First-principles data

Crystal, Space group, Theory, Result
K3Ba2NpO6, "C2/m, No. 12", r2SCAN+U, calculated least direct gap 1.77 eV; calculated band gap with spin-orbit coupling 1.56 eV
ZnIn2SnP4, "I-42m, No. 121", GW (G₀W₀@r2SCAN), calculated least direct gap 1.47 eV; quasiparticle weight at valence top 0.76; quasiparticle weight at conduction bottom 0.78; calculated band gap with spin-orbit coupling 1.45 eV; calculated least direct gap with spin-orbit coupling 1.45 eV
Tl3VF6, "R-3m, No. 166", HSE06, calculated least direct gap 3.61 eV; calculated band gap with spin-orbit coupling 3.55 eV
Tl2HgSiTe4, "I-42m, No. 121", HSE06, calculated least direct gap 1.04 eV; calculated band gap with spin-orbit coupling 0.77 eV; calculated least direct gap with spin-orbit coupling 0.82 eV